| Formula | Symmetry | Functional | Result |
|---|---|---|---|
| BaGeIr | P2_13 | DFT-PBE | density ρ 8.49 g/cm3; decomposition energy (negative if stable) -44 meV/atom; cohesive energy 4.88 eV/atom; electronic DOS g(EF) 0.77 per eV per atom |
| BCPSi | P3m1 | DFT-PBE | density ρ 3.05 g/cm3; cohesive energy 5.81 eV/atom; electronic DOS g(EF) 0.05 per eV per atom |
| HgCoSe2 | I-42d | DFT-r2SCAN | max. atomic moment 2.26 μB; magnetization 0.00 T; energy gain of the FM state over the most stable alternative spin configuration -133 meV per magnetic atom |
| CsMn2O3 | C2221 | r2SCAN+U | density ρ 4.02 g/cm3 |
| Co2Ga4Li | I4/mmm | DFT-PBE | average volume per atom 14 Å³ per atom |
| IrZn | R-3m | DFT-r2SCAN | average volume per atom 14 Å³ per atom |
| Ag2Cs2MgP2 | C2/m | DFT-HSE06 | total magnetic moment per atom 0.0 μ_B/atom |
| pyrite-type zinc diselenide | - | DFT-HSE06 | theoretical minimum direct energy gap 2.00 eV |
| Ni2MnIn | Fm-3m | DFT-r2SCAN | density ρ 8.71 g/cm3; cohesive energy 3.94 eV/atom; electronic DOS g(EF) 0.825 per eV per atom |
| RbSe2Y | R-3m | r2SCAN+rVV10 | E_form -2.0 eV/atom |
| Mn3O8 | P-3 | r2SCAN+U | average volume per atom 13 Å³ per atom |
| Fe(OH)2Cl·H2O | P1 | DFT-r2SCAN | average volume per atom 11 Å³ per atom |